Computed values

formula	symmetry	method	remark	formation energy [eV per atom]
Y8GaSe4S3	R-3m	PET-OMAD-S (machine-learned potential)	-	-1.85
MoWPt4Ni3	Cm	rMS-RPBEl	doubtful: it includes the strain energy of another functional's geometry	-0.29
In2Ga5P3Sb4	R3m	r2SCAN	-	-0.28
YScZnIn	F-43m	LDA	doubtful: it includes the strain energy of another functional's geometry	-0.45